Simulation summary

r2SCAN+SOC predicts that Ir<sub>7</sub>Ni<sub>2</sub>Rh (space group P3m1) (uniaxially strained by -1.5% along [0001]) (remark: doubtful: the average over energy may be far from the value at the Fermi level itself, and can even change the other way) has an electronic DOS in a window of about ±0.2 eV centered on the Fermi energy of 1.243 states/eV per atom.
LDA predicts that a sheet of ReMo2WS8 (uniaxial strain of +1% parallel to the shortest primitive vector) has an electronic DOS in a window of about ±0.2 eV centered on the Fermi energy of 0.349 states/eV per atom.
WC gives CuRh<sub>8</sub> (space group I4/mmm) an electronic DOS in a window of about ±0.2 eV centered on the Fermi energy of 1.661 states/eV per atom.
GGA-PBEsol gives Sc4Y3Te (space group Cmmm) an electronic DOS in a window of about ±0.2 eV centered on the Fermi energy of 1.696 states/eV per atom.
OFR2 gives Ta6Mo (space group I4/mmm) (at 1.5 GPa) an electronic DOS in a window of about ±0.2 eV centered on the Fermi energy of 1.170 states/eV per atom.
HSE gives Ti4CoCu3 (space group I4mm) (+0.8% biaxial strain in the (001) plane) an electronic DOS in a window of about ±0.2 eV centered on the Fermi energy of 0.549 states/eV per atom, a ΔE vs. the undeformed cell of 0.931 meV per atom and a ⟨σ<sub>∥</sub>⟩ (tension positive) of 1.153 GPa.
GGA-PBEsol predicts that FeMn<sub>3</sub>Si<sub>4</sub>Y<sub>2</sub> (space group P-4m2) (shear strain of +4.5% between the [001] and [110] directions) has an electronic DOS in a window of about ±0.2 eV centered on the Fermi energy of 0.495 states/eV per atom, a spin polarisation near the Fermi level of -6.81 %, a maximum local spin moment of 1.946 μB, a ΔE vs. the undeformed cell of 8.975 meV per atom and a stress in shear of 4.301 GPa.
HSE12s predicts that Ge<sub>3</sub>Mg<sub>3</sub>Pd<sub>2</sub>Ru (space group P-62m) has an electronic DOS in a window of about ±0.2 eV centered on the Fermi energy of 0.357 states/eV per atom.
HSE predicts that Ir<sub>7</sub>Sn (space group Fm-3m) (remark: doubtful: the average over energy may be far from the value at the Fermi level itself, and can even change the other way) has an electronic DOS in a window of about ±0.2 eV centered on the Fermi energy of 0.495 states/eV per atom.
LDA gives CrV<sub>3</sub> (space group P4/nmm) an electronic DOS in a window of about ±0.2 eV centered on the Fermi energy of 1.280 states/eV per atom.
GGA-PBEsol gives C<sub>3</sub>Ge<sub>3</sub>Si<sub>4</sub> (space group R3m) (uniaxially strained by +4.5% along [11-20]) an electronic DOS in a window of about ±0.2 eV centered on the Fermi energy of 0.162 states/eV per atom, a ΔE vs. the undeformed cell of 12.85 meV per atom and a σ (uniaxial, tension positive) of 6.031 GPa.
HSE gives MnV<sub>2</sub> (space group I4/mmm) an electronic DOS in a window of about ±0.2 eV centered on the Fermi energy of 0.374 states/eV per atom and an average Fermi velocity of 5.844 10⁵ m/s.